Calculated properties

TaAgCuAl [P4mm] by DFT-PBEsol => phonon-limited resistivity at 300 K 10.6 μΩ cm